First-principles data

| compound | case | functional | remark | shortest edge of the pseudocubic cell [Å] | middle edge of the pseudocubic cell [Å] | longest edge of the pseudocubic cell [Å] |
|---|---|---|---|---|---|---|
| tetragonal P42/nmc Hf₀.₅Zr₀.₅O₂ co-doped with Ga on 6.25% of cation sites and F on 3.12% of anion sites | stress-free, one quasi-random Hf15Zr15Ga2O62F2 cell | HSE06 | not checked against measurements; the tetragonal cell is distorted, and is tetragonal only on average | 5.069 | 5.072 | 5.213 |
| silicon-doped tetragonal ZrO₂ (P42/nmc) at 12.5% cation substitution, dopants stacked in consecutive adjacent cation planes normal to the polar structure's b axis | stress-free, Zr28Si4O64 cell | LDA | not checked against measurements | 4.948 | 5.050 | 5.051 |
| antipolar orthorhombic (Pbca) ZrO2 with Y on 6.25% of the cation sites and compensating vacancies on 1.56% of the O sites | clamped to the polar phase's (111) plane at -1% biaxial strain, in its own lowest orientation, one quasi-random Zr30Y2O63 cell | r2SCAN+rVV10 | not checked against measurements | 5.034 | 5.096 | 5.252 |
| non-polar orthorhombic (Pbcn) Hf0.5Zr0.5O2 with Y on 6.25% of the cation sites and F on 3.12% of the anion sites | stress-free, one quasi-random Hf15Zr15Y2O62F2 cell | PBEsol | not checked against measurements | 4.981 | 5.208 | 5.686 |